First-principles data

Y substituting for Al paired with O substituting for N at the 180° domain wall on (10-10) in wurtzite AlN (IDB* zigzag inversion boundary, net charge +1 on the defect, crystal coordinates (0.333, 0.667, 0) and (0.333, 0.667, -0.5) in the non-polar parent cell, defect density on the wall 1 per 93 Å², wall moving as a whole flat front) was studied in HSE06 on r2SCAN+rVV10 geometries (remark: not checked against measurements), where its pristine-wall migration barrier for the same area of wall equals 3.071 eV. Within r²SCAN, Al on the Sc site (AlSc) in cubic scandium oxide [Ia-3] (defect charge 0, at the Sc position coordinated by 6 oxygen atoms at 2.12 Å) (remark: such values missed their lab check, which had only other elements) is found to have a Sc 2p core-electron binding energy shift ΔCEBE referenced to defect-free bulk (initial-state model, mean of 6 atoms at a distance of 3.2 Å from the defect centre) of 0.01 eV, a Sc 2p core-electron binding energy shift ΔCEBE referenced to defect-free bulk (initial-state model, mean of 3 atoms at a distance of 3.7 Å from the defect centre) of 0.02 eV and a Sc 2p core-electron binding energy shift ΔCEBE referenced to defect-free bulk (initial-state model, mean of 2 atoms at a distance of 4.9 Å from the defect centre) of 0.04 eV. Within PBEsol + Boltzmann transport with a constant mean free path, PbNb<sub>3</sub>S<sub>6</sub> [P6<sub>3</sub>/mcm] (r2SCAN-relaxed structure) (remark: not checked against measurements) is found to have a [ρ(B) − ρ(0)]/ρ(0) (orbital, B ⊥ J, mean of three axes, Bλ = 100 T nm) of 1.1 %, a [ρ(B) − ρ(0)]/ρ(0) (orbital, B ⊥ J, mean of three axes, Bλ = 1000 T nm) of 32 %, a longitudinal orbital magnetoresistance Δρ/ρ at Bℓ = 100 T nm, averaged over three axes of 0.21 % and a longitudinal orbital magnetoresistance Δρ/ρ at Bℓ = 1000 T nm, averaged over three axes of 1.2 %. V_O + N near the interface of a-SiO<sub>2</sub> on a-InGaZnO<sub>4</sub> (model 2) (in the amorphous InGaZnO<sub>4</sub>, 6.6 Å away from interface 1) was studied in TASK (remark: one site in one model; a metastable level in HSE06; includes a wider rearrangement of the stack; an unsure charge correction; the same calculation in HSE06 missed its lab check), where its trap energy E<sub>T</sub> − E<sub>V</sub> for the +4/+3 transition, with respect to the a-InGaZnO<sub>4</sub> valence band equals 1.17 eV. Within LAK on r2SCAN geometries, an O atom (bonded to 1 In, 1 Ga and 1 Zn; to 2 In, 1 Ga and 1 Zn without the defect; 3.95 Å from the defect) at interstitial H (charge +1; as a hydroxyl; nearest metals In at 2.6 Å, In at 2.6 Å, Ga at 2.8 Å, Zn at 3.1 Å and In at 3.1 Å) in low-density a-InGaZnO<sub>4</sub> (ρ = 5.53 g/cm³) (remark: such values missed their lab check; a learned potential made the glass; includes a lasting rearrangement of the glass) is found to have an oxygen-17 quadrupolar coupling C_Q of 3.86 MHz. one N atom replacing one O atom in amorphous In-Ga oxide (In:Ga atomic ratio 2:1) (oxygen position formerly bound to four indium atoms at 2.08, 2.14, 2.15 and 2.40 Å, Fermi level at the bottom of the conduction band, relative to half a molecule each of N<sub>2</sub> and O<sub>2</sub>) was studied in HSE06 (remark: a learned potential made the glass; not checked against measurements, and a related check on crystals missed; one site in one model), where its formation energy in charge state +1 equals 5.96 eV and its formation energy in charge state -1 equals 4.16 eV. Hf-substituted perovskite CaTiO<sub>3</sub> (2 Hf on Ti sites per 8 formula units) (single quasirandom supercell with P21 symmetry at zero stress, pseudocubic axes a, b, c from shortest to longest) was studied in r2SCAN+rVV10 (remark: this method missed its lab check), where its frequency of the a-polarised soft phonon equals 57 cm⁻¹, its frequency of the soft mode polarized along b equals 94 cm⁻¹, its soft-mode frequency along the c axis equals 119 cm⁻¹, its soft-mode share of the a-axis lattice permittivity equals 0.89, its soft-mode fraction of the ionic dielectric constant along b equals 0.13 and its relative contribution of the soft mode to the lattice dielectric constant along c equals 0.30. an antiparallel bilayer of SnSe2 sliding from AbC AcB to AbC BaC stacking (sites lettered from the bottom, anions in capitals) was studied in optB86b-vdW (remark: not checked against measurements; sensitive to the choice of valence shells), where its interlayer binding energy E<sub>b</sub> equals 21.35 meV/Å^2, its potential energy barrier for sliding one layer over the other equals 25.27 meV per unit cell, its areal sliding energy barrier equals 1.989 meV/Å^2 and its τ<sub>max</sub> for interlayer sliding equals 454 MPa. a shorted capacitor of tetragonal (P4mm) BaTiO3 (001) between Ir(001) electrodes (16 cation planes thick, ending in TiO2 below and BaO above, fcc Ir strained to fit the film, abrupt single-domain model) was studied in LDA on r2SCAN+rVV10 geometries (remark: not checked against measurements; a band edge may be pinned at the Fermi level; carriers spilled into the film in r2SCAN+rVV10, so barriers and fields reflect a pinned band edge, not the interface; such voltages were far off in lab checks, mostly with the wrong sign), where its built-in voltage V<sub>bi</sub> (top minus bottom electron barrier, D = 0) equals 0.24 V. A Ti interstitial defect (Ti<sub>i</sub>) in baddeleyite-type hafnium oxide was studied in DD-RSH-CAM (remark: a lower state may be missing; less sure for a partly filled d or f shell; this method missed its lab check), where its transition level ε(−/2−) measured from the VBM equals 6.29 eV and its transition level ε(−/2−) measured down from the CBM equals 0.50 eV. gaseous TaCl3(NEtMe) (name: trichloro(ethylmethylamido)tantalum) was studied in binary-encounter-Bethe (BEB) theory on Hartree-Fock orbitals with an ωB97M-V threshold (remark: not checked against measurements; Hartree-Fock's electronic state may differ from DFT's), where its peak electron-impact TICS equals 22.9 Å² and its energy of the electron-impact ionisation cross-section maximum equals 74 eV. Within r²SCAN, vacancy-mediated Ge diffusion on the Al sublattice in aluminum nitride (path: the lowest for long-range travel within one plane, charge -2) (remark: a rival form or path lies close; not checked against measurements) is found to have an energy barrier to migration with the cell volume changed hydrostatically by -1.5% of 2.428 eV, an energy barrier to migration with the cell volume changed hydrostatically by +1.5% of 2.484 eV, an activation energy for migration under -2% biaxial strain in the (001) plane of 2.294 eV, an activation energy for migration under +2% biaxial strain in the (001) plane of 2.620 eV, an E<sub>m</sub> under [100] uniaxial stress at -1% strain (most favourable orientation) of 2.317 eV and an E<sub>m</sub> under [100] uniaxial stress at +1% strain (most favourable orientation) of 2.434 eV. Within transition-state theory on ωB97M-V//r2SCAN+rVV10, the ligand transfer F* + AlCl(CH3)2 → Cl* + AlF(CH3)2, which hands Cl to a top Al atom (originally bonded to 5 F) on glassy AlF<sub>3</sub> (surface unit cell of 1.39 nm²) (remark: r2SCAN+rVV10 missed its lab check on barriers; a higher saddle may lie on the way; a lower path may exist; one site of one small amorphous model; the barrier may be largely the molecule's release from another site; the products lie above the transition state) is found to have a lg(k/s⁻¹) at 150 °C, reactant already adsorbed of 1.8, a lg(k/s⁻¹) at 250 °C, reactant already adsorbed of 3.9 and a lg(k/s⁻¹) at 350 °C, reactant already adsorbed of 5.3. Within rev-vdW-DF2, TaCp(CO)2 adsorbed on Al-terminated Al3Ta(110) (remark: some starts fell apart, so it may be short-lived) is found to have a C–O bond length in the adsorbate of 1.25 Å. The reaction Si-H* + aniline → Si-NHPh* + H2 on Si0.5Ge0.5(100)-(2×1), with one H on each dimer atom (1.22 nm² cell) was studied in ωB97M-V//r2SCAN+rVV10 (remark: not checked against measurements; one random arrangement of the alloy), where its reaction energy before product desorption, relative to the separated reactants equals -0.56 eV, its reaction energy including product desorption, relative to the separated reactants equals -0.48 eV and its byproduct desorption energy, E<sub>des</sub> equals 0.08 eV. Within r²SCAN, V_O in a-In-Zn-O (In:Zn = 1:1) (Δμ = 0 relative to ½O<sub>2</sub>, E<sub>F</sub> = CBM, sample 5 with 162 atoms) (remark: a learned potential made the glass; not checked against measurements; corrected for the glass's own relaxation) is found to have a defect formation energy at the lowest-energy site, q = +2 of 1.59 eV.